First-principles data

Within rev-vdW-DF2, the band of the bend of SiH bonded to three Si (2 modes per cell) at the reacting site after the step NH3(g) → NH2* + H* (at the two atoms of one dimer (bare Si and bare Si)) on bare Si(001)-2×1 (simulation cell of 2.4 nm²) (remark: the product may have lower forms) is found to have an intensity-weighted centroid of the harmonic frequencies of 591 cm⁻¹.

Within DFT (PBEsol), Er-doped zinc-blende AlN (4.17% of cations replaced) (zero pressure, one Al46Er2N48 SQS) (remark: not checked against measurements) is found to have a lattice parameter a of 4.410 Å.

the loss of one H atom from adsorbed CHCHCCHO to the Ir(111) surface, leaving CHCHCCO* and H* was studied in harmonic transition-state theory on r²SCAN+rVV10//rev-vdW-DF2 (remark: the same calculation in rev-vdW-DF2 missed its lab check on barriers), where its log10(k1/s⁻¹), forward step, T = 200 °C equals 6.9, its log10(k1/s⁻¹), forward step, T = 300 °C equals 8.1, its log10(k1/s⁻¹), forward step, T = 400 °C equals 9.0 and its common logarithm of the rate constant of the back reaction in s⁻¹ per site, at 300 °C and unit coverages equals 6.3.

a free-standing (001) film of 6 cation layers cut from monoclinic (P21/c) Hf0.5Zr0.5O2 (Hf and Zr in alternate planes, with 1 H2O taken up on each face per 27 Å² cell) was studied in r²SCAN+rVV10 (remark: not checked against measurements; sensitive to the arrangement of H), where its mean bond distance from O to its 2 nearest-neighbor cations at the surface where the vacuum level is higher equals 1.99 Å, its mean QTAIM charge of O coordinated by 2 cations at the surface with the higher vacuum level equals -1.24 e, its mean bond distance from O to its 3 nearest-neighbor cations at the surface where the vacuum level is higher equals 2.12 Å, its mean QTAIM charge of O coordinated by 3 cations at the surface with the higher vacuum level equals -1.33 e, its average bond length of OH bonded to 2 cations on the surface with the higher vacuum level equals 2.17 Å and its ⟨q_Bader⟩ for OH coordinated by 2 cations on the higher-E_vac surface equals -0.69 e.

Within HSE06 on r²SCAN geometries, an In atom (bonded to 5 O at 2.05 to 2.16 Å) in amorphous InGaZnO4 of low density (5.53 g/cm³) (defect-free, quenched sample 6) (remark: such values missed their lab check, which had only other elements; a learned potential made the glass; the sign means little, as η is near 1) is found to have a ¹¹⁵In quadrupole coupling C_Q (eQV_zz/h) of 128 MHz.

The reaction C2H4(g) → C2H4* (addition to dangling bonds; one C atom bonds to each site) at the two atoms of one dimer (bare Ge and bare Ge) on 2×1-reconstructed Si(001), otherwise H-terminated (surface supercell of 2.36 nm²) was studied in transition-state theory on HSE06-D3(BJ)//r²SCAN+rVV10 (remark: r2SCAN+rVV10 missed its lab check on barriers), where its log10(k/s⁻¹) from the adsorbed state at 800 °C equals 10.6 and its log10(k/s⁻¹) from the adsorbed state at 1000 °C equals 10.9.

Within PBEsol (partly with r²SCAN force constants) + T-matrix and Boltzmann transport, a F-for-O substitution in α-gallia in R-3c, no. 167 (defects of charge +1 at 1×10²⁰ cm⁻³, no scattering by free electrons or holes, mean over crystal directions) (remark: the same calculation in r2SCAN missed its lab check on dopants that give free carriers; the defect's scattering is probably a little low) is found to have a κL reduction at 300 K of 3.1 % and an added lattice thermal resistivity Δ(1/κL) at 300 K of 2.1 m K/kW.

A C atom (bonded to 1 O at 1.46 Å and 3 Si at 1.90 to 1.92 Å; 0.7 Å into the 4H-SiC from the interface at the C face (000-1) of 4H-SiC) in a stack of model 2 of the polar SiO2/4H-SiC interfaces was studied in HSE06 ΔSCF (remark: atoms' shifts narrowly missed their lab check; one small model of the interface), where its EB − ⟨EB⟩ for C 1s (average taken inside the 4H-SiC) equals 1.97 eV.

Within r2SCAN meta-GGA, the N_O defect in a-Ga-Zn-O (Ga/Zn = 5/1) (at the oxygen site whose three bonds to gallium measured 1.86, 1.89 and 1.98 Å before defect formation) (remark: a learned potential made the glass; not checked against measurements, and a related check on crystals missed; a single hole may be bound too weakly; one site in one model; may include the glass's own relaxation) is found to have a donor ionization energy (1+/0) of 1.81 eV, a (0/1-) thermodynamic transition level below the conduction band edge of 1.27 eV, a (1+/0) thermodynamic transition level above the valence band edge of 0.35 eV and an acceptor ionization energy (0/1-) of 0.89 eV.

F atom transfer from adsorbed SiH2F to the Si-terminated NbSi2(10-12) surface, leaving SiH2* was studied in optB88-vdW//rev-vdW-DF2 (remark: the same calculation in rev-vdW-DF2 missed its lab check; the surface itself rearranges), where its forward activation barrier from the adsorbed reactant equals 0.31 eV.

Within HSE06 (relaxed in HSE06), O-vacancy defect in a-In-Ga-Zn-O of metal composition In:Ga:Zn = 1:3:6 (atomic) (model 7 (154 atoms/cell)) (remark: a learned potential made the glass; not checked against measurements; the RPA puts such levels lower in energy) is found to have a CTL (+2/0) depth from the CBM, most stable site at each charge of 0.22 eV.

An In atom (bonded to 5 O; to 6 O without the defect; 2.68 Å from the defect) at an O vacancy (charge 0; the missing O was bonded to 2 In and 2 Zn; nearest metals Zn at 1.7 Å, Zn at 1.8 Å, In at 2.4 Å, In at 2.7 Å and Zn at 2.7 Å) in amorphous In-Ga-Zn-O (In:Ga:Zn = 5:1:3) was studied in r2SCAN meta-GGA (remark: not checked against measurements; a learned potential made the glass; with the core hole its sign may differ), where its In 1s XPS binding energy shift (initial-state approximation) referenced to the mean of all In sites in the defect-free film equals 0.24 eV and its initial-state chemical shift of the In 1s XPS binding energy from the same atom's defect-free value equals 0.19 eV.